Computed values

ordered AlSb$_{0.25}$P$_{0.75}$ (P$\bar{4}$3m) (keeping the Al$_{4}$AsP$_{3}$ lattice) was studied in PET-MAD-S 1.6 (machine-learned potential), where its shear modulus (Hill average) equals 41.27 GPa, its Young's modulus (Hill average) equals 107.7 GPa, its elastic constant C11 equals 127.2 GPa, its elastic constant C12 equals 74.03 GPa, its elastic constant C44 equals 55.41 GPa and its Poisson's ratio (Hill average) equals 0.304.
NaMg4LaSb4 (P2/m) was studied in r2SCAN, where its hole mass (harmonic mean over directions) equals 0.277 m_e.